Simulation summary

Crystal; System; Method; Remark; Result
GaN(0001) with three OH and one H2O per four surface Ga atoms; reaction O-H* + MoF6 → O-MoF5* + HF, cell footprint 1.05 nm², gas pressure set to 10 Pa; transition-state theory on ωB97M-V//r2SCAN+rVV10; "r2SCAN+rVV10 missed its lab check on sticking probabilities; a higher saddle may lie on the way; includes a surface proton's move; the polar slab has an unscreened field; the slab has a lower form"; "Arrhenius activation energy at 250 °C, relative to the adsorbed state 0.60 eV; lg(k/s⁻¹) for the reaction starting from the adsorbed state, 250 °C 8.1"
Si(100)-(2×1), with one H on each dimer atom, carrying the product of Si-H* + Ru(dmpd)2 → Si-Ru(dmpd)* + Hdmpd (with further changes of bonds); reaction RuH(dmpd)* + H2 → RuH2* + Hdmpd, 1.18 nm² cell, gas at 10 Pa; transition-state theory on rev-vdW-DF2//r2SCAN+rVV10; "not checked against measurements; a higher saddle may lie on the way; includes a rearrangement of the surface; other bonds change too; the precursor's own reaction is doubtful"; "Arrhenius activation energy at 250 °C, relative to the adsorbed state 0.97 eV; lg(k/s⁻¹) for the reaction starting from the adsorbed state, 250 °C 5.4; log10 of the forward rate per site in s⁻¹ at 250 °C, ignoring the reverse reaction -5.2"